## Mg2SnGeAs3P [P1]
DFT (PBEsol) results
volume: 25.3 Å³/atom

## Mg2HgZnS4 [P3m1], P = 4 GPa
HISS results
volume: 21.3 Å³/atom